Simulation summary

crystal  space group  functional  result
CrAl6  Cmcm  DFT-r2SCAN  d_NN(Cr–Al) 2.48 angstrom
Sc2VIr5B2  P4/mbm  DFT-r2SCAN  d_NN(Ir–B) 2.19 angstrom; d_NN(V–Ir) 2.64 angstrom; d_NN(Sc–B) 2.66 angstrom
Ti6ZnAs2  P-62m  DFT-r2SCAN  d_NN(Ti–Zn) 2.48 angstrom; d_NN(Ti–As) 2.61 angstrom
La2ScMg3  P4/mmm  DFT-r2SCAN  d_NN(Sc–Mg) 3.12 angstrom; d_NN(La–Mg) 3.47 angstrom
Y4Sc3Pd2  C2/m  DFT-r2SCAN  d_NN(Sc–Pd) 2.74 angstrom; d_NN(Y–Pd) 2.88 angstrom; d_NN(Y–Sc) 3.45 angstrom
La4Bi3N2  C2/m  r²SCAN+rVV10  d_NN(La–N) 2.14 angstrom; nearest-neighbour spacing d(Bi–Bi) 3.00 angstrom; d_NN(La–Bi) 3.23 angstrom
Ag3UCl2F6  C2/m  r²SCAN+U  d_NN(U–F) 2.08 angstrom; d_NN(Ag–Cl) 2.46 angstrom
K2MnCl4F2  C2/m  r²SCAN+U  d_NN(Mn–F) 1.81 angstrom; d_NN(Mn–Cl) 2.30 angstrom; d_NN(K–F) 2.74 angstrom
BaAu4Bi  F-43m  DFT-r2SCAN  nearest-neighbour spacing d(Au–Au) 2.90 angstrom; d_NN(Au–Bi) 3.41 angstrom; d_NN(Ba–Au) 3.41 angstrom
CoCrTe6  R-3  DFT-r2SCAN  d_NN(Co–Te) 2.55 angstrom; d_NN(Cr–Te) 2.76 angstrom
YNbB4  P6/mmm  DFT-r2SCAN  nearest-neighbour spacing d(B–B) 1.82 angstrom; d_NN(Nb–B) 2.46 angstrom; d_NN(Y–B) 2.69 angstrom
Sc2Au4ZnAl  R-3m  DFT-r2SCAN  d_NN(Au–Al) 2.78 angstrom; d_NN(Sc–Au) 2.80 angstrom; d_NN(Au–Zn) 2.85 angstrom
VMn4Al3  P4/mmm  DFT-r2SCAN  d_NN(V–Mn) 2.60 angstrom; d_NN(Mn–Al) 2.64 angstrom
Ni3IrGa  P2_1/c  DFT-r2SCAN  d_NN(Ni–Ga) 2.48 angstrom; nearest-neighbour spacing d(Ni–Ni) 2.52 angstrom; d_NN(Ni–Ir) 2.53 angstrom
C22H24Cl2N2O4  P-1  r²SCAN+rVV10  d_NN(H–N) 1.05 angstrom; d_NN(C–H) 1.08 angstrom; d_NN(C–O) 1.24 angstrom; d_NN(C–N) 1.35 angstrom; nearest-neighbour spacing d(C–C) 1.38 angstrom; d_NN(C–Cl) 1.74 angstrom
CsNaSb  I4/mmm  r²SCAN+rVV10  nearest-neighbour spacing d(Sb–Sb) 3.03 angstrom; d_NN(Na–Sb) 3.13 angstrom; d_NN(Cs–Sb) 3.70 angstrom